Within r²SCAN+rVV10, a surface Si atom (bonded to 4 Ni and Si, and to Al of the adsorbate; 0.2 Å above the adsorbate-free surface's top heavy atom) beside reacted AlMe2(OiPr) (split into C4H10AlO (on Ni and Si) and CH3 (on Si)) on pristine (010) facet of Pnma NiSi (smallest lattice constant b) (surface coverage 0.44 nm⁻²) (remark: the thin slab distorts; the surface is metastable, as it has a lower form; other products may be lower) is found to have a shortest bond length Si-Ni of 2.27 Å, a longest bond length Si-Ni of 2.45 Å, a bond length Si-Si of 2.53 Å and a bond length Si-Al (to the adsorbate) of 2.51 Å.